DFT results

At the DFT (LDA) level, a free-standing 2D crystal of 1T-iron(II) chloride (1L) shows a magnetic moment of 1.33 μB per atom.

At the DFT-HSE06 level, Ni4TiSiO8 (F-43m) shows a magnetic moment of 0.57 μB per atom.